CoPt2NiSi2 (space group R3m, no. 160), +1.5% equibiaxial strain in (0001) by r2SCAN meta-GGA -> density of states within about 0.2 eV of the Fermi energy 0.330 states/eV per atom, E(ε) − E(0) 5.021 meV per atom, mean in-plane stress σ∥ (positive = tensile) 3.764 GPa
CrFe2Pd2 (space group I4/mmm, no. 139), at 3 GPa by DFT-LDA (remark: doubtful: the result may owe much to the strain of another method's geometry) -> density of states within about 0.2 eV of the Fermi energy 1.174 states/eV per atom, spin polarization near the Fermi level -13.78 %, maximum local spin moment 2.296 μ_B
Hf3Rh (space group Fm-3m, no. 225), with the lattice vectors of Nb3Rh by DFT (PBEsol) -> density of states within about 0.2 eV of the Fermi energy 1.053 states/eV per atom, mean Fermi velocity ⟨vF⟩ 4.407 10⁵ m/s, intraband plasma frequency ωp (isotropic average) 6.368 eV, directionally averaged resistivity–mean free path product 6.317 10⁻¹⁶ Ω m²
Zr3C2 (space group P-3m1, no. 164), +1.5% equibiaxial strain in (11-20) by vdW-DF2 -> density of states within about 0.2 eV of the Fermi energy 0.592 states/eV per atom, E(ε) − E(0) 6.033 meV per atom, mean in-plane stress σ∥ (positive = tensile) 3.855 GPa
AgInSe2 (silver indium selenide) (space group R-3m, no. 166), -1.5% equibiaxial strain in (11-20) by r2SCAN meta-GGA -> density of states within about 0.2 eV of the Fermi energy 0.212 states/eV per atom, mean Fermi velocity ⟨vF⟩ 3.560 10⁵ m/s, E(ε) − E(0) 3.511 meV per atom, mean in-plane stress σ∥ (positive = tensile) -1.687 GPa
Sr2RuGa (space group R3m, no. 160) by rev-vdW-DF2 -> density of states within about 0.2 eV of the Fermi energy 0.840 states/eV per atom, mean Fermi velocity ⟨vF⟩ 3.516 10⁵ m/s
V5In (space group Cmmm, no. 65), with the lattice vectors of V5Al by HSE06 hybrid DFT -> density of states within about 0.2 eV of the Fermi energy 0.534 states/eV per atom
alpha-ThSi2-type lanthanum digermanide, under uniaxial strain of +0.5% in the [001] direction by LDA+SOC -> density of states within about 0.2 eV of the Fermi energy 0.391 states/eV per atom
ZnPtAl5 (space group P4/mmm) by DFT-LDA -> density of states within about 0.2 eV of the Fermi energy 0.384 states/eV per atom
La2CoSn (space group R3m, no. 160), +1.6% equibiaxial strain in (11-20) by optB88-vdW -> density of states within about 0.2 eV of the Fermi energy 0.993 states/eV per atom, mean Fermi velocity ⟨vF⟩ 2.166 10⁵ m/s, E(ε) − E(0) 1.865 meV per atom, mean in-plane stress σ∥ (positive = tensile) 0.681 GPa
Sr2Mg2HfScAu4 (space group C222, no. 21) by r²SCAN+rVV10 -> density of states within about 0.2 eV of the Fermi energy 0.865 states/eV per atom
Ge2In2S5 (space group P-3m1, no. 164) by rVV10 -> density of states within about 0.2 eV of the Fermi energy 0.221 states/eV per atom, Voigt–Reuss–Hill shear modulus 18.74 GPa, Hill Young's modulus EH 48.68 GPa, stiffness matrix element C11 94.51 GPa, stiffness matrix element C12 40.01 GPa, stiffness matrix element C13 23.35 GPa
MoTiAl2 (space group P4/mmm, no. 123) by DFT-LDA -> density of states within about 0.2 eV of the Fermi energy 0.622 states/eV per atom, mean Fermi velocity ⟨vF⟩ 3.863 10⁵ m/s
Ag2Pd3Zn (space group P4/mmm, no. 123) by N12 -> density of states within about 0.2 eV of the Fermi energy 0.290 states/eV per atom
Ru2Si (space group Fm-3m) by r2SCAN meta-GGA -> density of states within about 0.2 eV of the Fermi energy 1.043 states/eV per atom, mean Fermi velocity ⟨vF⟩ 5.129 10⁵ m/s
V2Cr3 (space group I4/mmm, no. 139), +0.5% equibiaxial strain in (110) by r²SCAN+rVV10 -> density of states within about 0.2 eV of the Fermi energy 0.642 states/eV per atom, E(ε) − E(0) 0.652 meV per atom, mean in-plane stress σ∥ (positive = tensile) 1.666 GPa
V2CrFe (space group Fm-3m, no. 225) by vdW-DF -> density of states within about 0.2 eV of the Fermi energy 0.543 states/eV per atom, mean Fermi velocity ⟨vF⟩ 2.628 10⁵ m/s
V2Ta3 (space group R-3m, no. 166) by r²SCAN+D3(BJ)-ATM -> density of states within about 0.2 eV of the Fermi energy 1.446 states/eV per atom
ScTiCu4Al2 (space group P4/mmm) by DFT (PBEsol) -> density of states within about 0.2 eV of the Fermi energy 0.297 states/eV per atom, Voigt–Reuss–Hill shear modulus 66.85 GPa, Hill Young's modulus EH 171.8 GPa, stiffness matrix element C11 247.1 GPa, stiffness matrix element C12 44.93 GPa, stiffness matrix element C13 106.8 GPa
Lu3Zr (space group Pm-3m, no. 221) by DFT-LDA -> density of states within about 0.2 eV of the Fermi energy 1.152 states/eV per atom, Voigt–Reuss–Hill shear modulus 35.83 GPa, Hill Young's modulus EH 90.87 GPa, stiffness matrix element C11 97.19 GPa, stiffness matrix element C12 49.29 GPa, stiffness matrix element C44 46.95 GPa
Y2S (space group P4/nmm, no. 129), with the lattice vectors of Sc2S by LAK -> density of states within about 0.2 eV of the Fermi energy 0.426 states/eV per atom
MoIr2Cu (space group P4/mmm, no. 123) by DFT (PBEsol) -> density of states within about 0.2 eV of the Fermi energy 0.866 states/eV per atom, mean Fermi velocity ⟨vF⟩ 5.045 10⁵ m/s, Voigt–Reuss–Hill shear modulus 134.7 GPa, Hill Young's modulus EH 349.3 GPa, stiffness matrix element C11 520.3 GPa, stiffness matrix element C12 136.0 GPa
CuS2 (copper disulfide) (space group Pnnm, no. 58) by r2SCAN meta-GGA -> density of states within about 0.2 eV of the Fermi energy 0.423 states/eV per atom, intraband plasma frequency ωp (isotropic average) 4.961 eV, directionally averaged resistivity–mean free path product 12.32 10⁻¹⁶ Ω m²
NiAs-type titanium monosulfide, under uniaxial strain of -1.2% in the [1-100] direction by r²SCAN+rVV10 -> density of states within about 0.2 eV of the Fermi energy 0.568 states/eV per atom, mean Fermi velocity ⟨vF⟩ 2.751 10⁵ m/s, E(ε) − E(0) 0.897 meV per atom, uniaxial stress (tension positive) -1.831 GPa
ordered Zr1.5Ti0.5BiSb (space group P3m1, no. 156) by r²SCAN-L -> density of states within about 0.2 eV of the Fermi energy 0.482 states/eV per atom
PtSeTe (space group P-3m1, no. 164), under uniaxial strain of -0.75% in the [1-100] direction by HSE06+D3(BJ) -> density of states within about 0.2 eV of the Fermi energy 0.280 states/eV per atom, E(ε) − E(0) 0.554 meV per atom, uniaxial stress (tension positive) -1.122 GPa
Zr3ZnAl2 (space group P4/mmm, no. 123) by AM05 -> density of states within about 0.2 eV of the Fermi energy 0.863 states/eV per atom
TaNbSi3C5 (space group P3m1) by r²SCAN+SOC (remark: doubtful: the average over energy may be far from the value at the Fermi level itself, and can even change the other way) -> density of states within about 0.2 eV of the Fermi energy 0.310 states/eV per atom
TaGaAs (space group P4/nmm, no. 129) by mBEEF -> density of states within about 0.2 eV of the Fermi energy 0.376 states/eV per atom
Hf2Ru (space group P4/mmm), on the lattice of Ta2Ru by DFT-LDA -> density of states within about 0.2 eV of the Fermi energy 0.677 states/eV per atom
Mg3PdZn2 (space group P4/mmm, no. 123) by vdW-DF3-opt2 -> density of states within about 0.2 eV of the Fermi energy 0.284 states/eV per atom
α′-Ag3In (space group Pm-3m), +2.25% shear strain between [001] and [110] by r2SCAN meta-GGA -> density of states within about 0.2 eV of the Fermi energy 0.290 states/eV per atom, mean Fermi velocity ⟨vF⟩ 12.65 10⁵ m/s, shearing stress 0.371 GPa